Computed values

According to r2SCAN with HSE06 band edges, the interface between Ba and GaSb (110) (remark: this method failed a lab check: a barrier's change between two contacts on one III–V crystal; this method failed a lab check: a barrier's change between two nitrides or other such compounds on Si or Ge) has a ΦBn of 0.356 eV and a ΦBp of 0.182 eV.
According to r2SCAN+rVV10 with HSE06 band edges, AgAlS2 (101) (I-42d) contacted by NiAl (110) (Pm-3m) (remark: this method failed a lab check: a barrier's change between two metals on one substrate) has a ΦBn of 1.43 eV and a ΦBp of 1.77 eV.
At the r2SCAN+rVV10 with HSE06 band edges level, ZrO2 (100) (P42/nmc) contacted by CoGa (111) (Pm-3m) (remark: this method failed a lab check: a barrier's change between two metals on one substrate) shows a ΦBn of 1.88 eV and a ΦBp of 3.81 eV.
According to r2SCAN+rVV10 with HSE06 band edges, Fm-3m Rh(100) on Pnnm InS(100), fit 3 (remark: this method failed a lab check: a barrier's change between two metals on one substrate) has a ΦBn of 0.420 eV and a ΦBp of 1.47 eV.
At the r2SCAN+rVV10 with HSE06 band edges level, CuSbS2 (001) (Pnma) contacted by TaN (10-11) (P-6m2) (remark: this method failed a lab check: a barrier's change between two metals on one substrate) shows a ΦBn of 0.959 eV and a ΦBp of 0.680 eV.
Experiment gives Ni on Ga2O3 a Schottky barrier for electrons of 1.13 eV (film, XPS). At the r2SCAN+rVV10 with HSE06 band edges level, Ni (111)/Ga2O3 (010) (β-gallia structure) shows a ΦBn of 1.28 eV.
At the r2SCAN+rVV10 with HSE06 band edges level, Fe(110) on ZnAl2O4(001) (spinel structure) shows a ΦBn of 2.39 eV.
According to r2SCAN+rVV10 with HSE06 band edges, LaTaO4 (100) (P21/c) contacted by Ti2InN (0001) (P63/mmc), lattice match 2 (remark: this method failed a lab check: a barrier's change between two metals on one substrate) has a ΦBn of 0.103 eV and a ΦBp of 4.90 eV.